According to transition-state theory on rev-vdW-DF2//r2SCAN+rVV10, tetrakis(ethylmethylamido)hafnium adsorbed on H-terminated Si$_{0.5}$Ge$_{0.5}$(100)-(2×1) (one H per dimer atom) (1.22 nm² cell, gas at 10 Pa) (remark: not checked against measurements; crowded by its periodic images; one random arrangement of the alloy) has a log10 of the equilibrium fractional coverage by the intact molecule at 250 °C, ignoring reactions of -8.7.
At the optB88-vdW//r2SCAN+rVV10 level, the reaction F* + HfCp(NMe2)3 → NMe2* + Hf(C5H5)F(NMe2)2 (HfCp(NMe2)3 = (cyclopentadienyl)tris(dimethylamido)hafnium) on amorphous HfO$_2$ slab terminated by 6.7 F per nm² (1.19 nm² cell) (remark: r2SCAN+rVV10 missed its lab check on barriers; one patch of a glass that a learned potential made; the saddle may be that of another motion; the slab has a lower form) shows an activation energy from the adsorbed state of 0.90 eV and a transition-state energy relative to the separated reactants of -1.31 eV.
According to transition-state theory on r2SCAN+rVV10, the reaction O-H* + RuCpEt(CO)2 → O-RuEt(CO)2* + CpH (RuCpEt(CO)2 = dicarbonyl(cyclopentadienyl)(ethyl)ruthenium) at a full inhibitor layer of bis(dimethylamino)dimethylsilane (bound by SiMe2(NMe2)2 + H* → SiC4H12N* + C2H7N; 2.1 per nm²), less one molecule per cell, on a-SiO$_2$ with an OH site density of 4.1 sites/nm² (1.45 nm² cell, gas at 10 Pa) (remark: not checked against measurements; one patch of a glass that a learned potential made; the reference layer relaxed to a lower form; the slab has a lower form; with estimated vibrations) has a log₁₀ of the Arrhenius prefactor for the surface reaction starting from the adsorbed state, in s⁻¹, at 250 °C of 12.0 and a log10(k/s⁻¹) from the adsorbed state at 250 °C of -7.2.
According to transition-state theory on r2SCAN+rVV10, the reaction [C4H9S]* + Ru(EtCp)2 → EtCp* + [C4H9S]Ru(EtCp) (Ru(EtCp)2 = bis(ethylcyclopentadienyl)ruthenium) at a full inhibitor layer of butanethiol (bound by BuSH + OH* → C4H9S* + H2O; 5.5 per nm²), less one molecule per cell, on hydroxylated wurtzite ZnO(0001) (5.6 bridging OH/nm²) (1.44 nm² cell, gas at 10 Pa) (remark: not checked against measurements; from a constrained structure, not a true saddle; the polar slab has an unscreened field; with estimated vibrations) has a log₁₀ of the Arrhenius prefactor for the surface reaction starting from the adsorbed state, in s⁻¹, at 250 °C of 12.9 and a log10(k/s⁻¹) from the adsorbed state at 250 °C of -38.2.